r2SCAN run on SrZnGe (0001) surface in P-6m2 finished: γ_surf = 0.96 J m-2
r2SCAN run on ZrRh3B (100) surface in Pm-3m finished: γ_surf = 2.19 J m-2
r2SCAN run on Y4Al4O11 (1-12) surface in P1 finished: γ_surf = 1.53 J m-2
r2SCAN+rVV10 run on Magnéli phase V6O11 (103) surface finished: γ_surf = 1.16 J m-2
PBEsol run on MgIr2 in P63/mmc, (10-11) surface finished: γ_surf = 2.04 J m-2
r2SCAN run on Zr4N (001) surface in P2/m finished: γ_surf = 1.84 J m-2
r2SCAN run on MgAl2SiN4 in Pmn21, (230) surface finished: γ_surf = 2.24 J m-2
r2SCAN run on bismuth tetratitanate (Bi2Ti4O11) in C2/m, (010) facet finished: γ_surf = 0.77 J m-2